DFT results

- Fe6CGe2 (P-62m): r2SCAN lowest zone-center optical phonon frequency (negative if imaginary) 75.18 cm⁻¹
- SnCaSb2O8 (Cmmm): MACE-MPA-0 (machine-learned potential) lowest zone-center optical phonon frequency (negative if imaginary) 99.47 cm⁻¹
- delafossite copper indium oxide (R-3m), [1-100] axis strained by -1.5%, remaining dimensions unchanged: SevenNet-l3i5+D3(BJ) (machine-learned potential) lowest zone-center optical phonon frequency (negative if imaginary) 120.0 cm⁻¹
- Zn2Ag2Sr3Sb4 (P-3m1): PBEsol lowest zone-center optical phonon frequency (negative if imaginary) 25.62 cm⁻¹
- AlAgMg2Te4 (I-42m): BEEF-vdW lowest zone-center optical phonon frequency (negative if imaginary) 35.22 cm⁻¹
- Mn2AgSbTe4 (I-42m): SevenNet-l3i5 (machine-learned potential) (remark: not the ground state) lowest zone-center optical phonon frequency (negative if imaginary) 31.90 cm⁻¹
- CoHfGe2 (P4/nmm): PBEsol lowest zone-center optical phonon frequency (negative if imaginary) 97.14 cm⁻¹
- NiSi2 (nickel disilicide) (Fm-3m): r2SCAN lowest zone-center optical phonon frequency (negative if imaginary) 318.4 cm⁻¹